First-principles data

Crystal & Space group & Functional & Mean atomic volume [A^3/atom] \\
\hline
KTlZn2P2 & P-3m1 & DFT-r2SCAN & 23.8 \\